r2SCAN+rVV10 run on RuHg12Mg3Se16 (space group No. 8) finished: volumetric mass density = 7.20 g/cm^3, formation energy with respect to competing phases = 114 meV per atom, cohesive energy (E_coh) = 2.40 eV per atom, D(EF) = 0.07 per eV per atom
r2SCAN+rVV10 run on Ag (silver) (space group No. 225), (100)-oriented surface finished: surface energy σ = 1.28 J/m2 [lab value: Ag (Fm-3m): mean surface energy = 1.1 J/m² (at the melting point)]
r2SCAN+rVV10 run on BaBAsO5 (space group P3121), (11-20) surface finished: surface energy σ = 0.71 J/m2
PBEsol run on YAG (YAG) (space group No. 230), face: (0 0 1) finished: surface energy of the most stable (001) termination = 1.49 J/m2
r2SCAN+U+rVV10 run on CaIrO3-type iron(III) oxide finished: volumetric mass density = 5.60 g/cm^3, formation energy with respect to competing phases = 167 meV per atom [lab value: Fe2O3 (haematite, R-3c): density = 5.2 g/cm³]
r2SCAN+rVV10 run on Al2Zn3Te6 (space group No. 146) finished: ΔEf = -0.52 eV per atom
r2SCAN+rVV10 run on SnGa7Ba2 (space group No. 115) finished: calculated energy band gap = 0.00 eV
r2SCAN+rVV10 run on Bi4Sc5Te (space group No. 87) finished: magnetic moment = 0.00 Bohr magnetons per atom
r2SCAN run on AlYb3O(111) surface (space group No. 221) finished: surface energy σ = 1.24 J/m2
RPBE run on Pd2Te (space group Pnma), (001) surface finished: RPBE adsorption energy of H = 0.14 eV, OOH adsorption energy (RPBE) = 4.337 eV, RPBE-calculated ΔE_ads(H) − ΔE_ads(OOH) = -4.20 eV
r2SCAN run on ordered Mg0.8Cd0.2Ag(110) surface (space group No. 123), slab: large finished: r²SCAN adsorption energy of H = -0.063 eV
the study of adsorption in BEEF-vdW (on RPBE's structures) run on CuIr2O6 (space group P321), (10-10) surface finished: BEEF-vdW uncertainty in the adsorption energy of OH = 0.18 eV, BEEF-vdW uncertainty in the adsorption energy of OOH = 0.33 eV, BEEF-vdW ensemble standard deviation of E_ads(OH) − E_ads(OOH) = 0.17 eV
the study of doping limits (r2SCAN, against HSE06's band edges) run on GaNaP (space group No. 12) finished: n-type doping limit below the CBM = -0.11 eV, Fermi-level limit for hole doping, measured upward from the top of the valence band = -0.39 eV, lower of the two doping limits, each measured into the gap from its band edge = -0.39 eV
r2SCAN run on CaPb3Se4 (space group Cmmm) finished: magnetic moment = 0.00 Bohr magnetons per atom
r2SCAN run on NiZrAs(013) surface (space group No. 62), no spin finished: E_vac − EF = 3.81 eV
r2SCAN run on Bi3La3O11(110) surface (space group No. 201) (remark: perhaps lowered by a distortion) finished: surface energy σ = 0.51 J/m2
r2SCAN run on Be2Pd (space group No. 227) finished: volumetric mass density = 6.89 g/cm^3, formation energy with respect to competing phases = 47 meV per atom, cohesive energy (E_coh) = 4.30 eV per atom, D(EF) = 0.44 per eV per atom
r2SCAN+rVV10 run on MgK6O4 (space group No. 186) finished: calculated energy band gap = 2.20 eV
r2SCAN, against HSE06's band edges run on chalcopyrite magnesium germanium arsenide, point defect Sb_Ge finished: donor transition level below the conduction band minimum = 0.28 eV, depth of the deepest CTL from the closest band edge = 0.28 eV
r2SCAN run on CeCuZnP2 (space group P3m1) finished: V/N = 18.9 Å³ per atom
r2SCAN+rVV10 run on ordered GaTe0.5S2.5 (space group No. 1) finished: V/N = 25.5 Å³ per atom
r2SCAN run on ZrMoN2 (space group P63/mmc) finished: ΔEf = -0.94 eV per atom
HSE06 run on CrScTeO6 (space group No. 150) finished: calculated energy band gap = 4.09 eV
r2SCAN+rVV10 run on La2SnSb (space group Cmcm) finished: magnetic moment = 0.00 Bohr magnetons per atom